Calculated properties

HSE06 on r2SCAN geometries predicts that an O atom (bonded to 1 In, 1 Ga and 1 Zn; to 2 In, 1 Ga and 1 Zn without the defect; 1.97 Å from the defect) at an O vacancy (charge +2; the missing O was bonded to 1 In, 1 Ga and 2 Zn; nearest metals Zn at 1.9 Å, Ga at 2.4 Å, Zn at 2.5 Å, In at 2.6 Å and Ga at 3.4 Å) in amorphous InGaZnO4 (remark: such values missed their lab check; a learned potential made the glass; includes a lasting rearrangement of the glass) has a nuclear quadrupole coupling constant C_Q of ¹⁷O of 5.02 MHz.
HISS gives a pair made of substitutional platinum and the sodium interstitial in diamond cubic silicon (Fd-3m) (net spin 1 μB at charge +2 and 0 μB at charge +1) (remark: the spin is unsure; the pair isn't bound at some charges; such values missed their lab check) a vertical luminescence energy for conduction-band electron capture, initial defect charge +2 of 1.16 eV and a vertical photoionisation energy for hole release from charge state +2 of 0.26 eV.
r2SCAN+rVV10//rev-vdW-DF2 predicts that the elementary step SiCl3F* → SiCl2F* + Cl* on the Si-terminated (011) surface of IrSi (axes b < a < c) (remark: the same calculation in rev-vdW-DF2 missed its lab check) has an energy barrier for the surface reaction from the adsorbed initial state of 0.72 eV and an energy of the activated complex relative to the reactant in the gas phase of 0.22 eV.
ωB97M-V//ωB97X-D3(BJ) predicts that gaseous Rh(OMe)2⁻ (triplet, rearranged, anion of: dimethoxorhodium) has a singlet–triplet electronic energy gap (ES − ET) of 0.38 eV.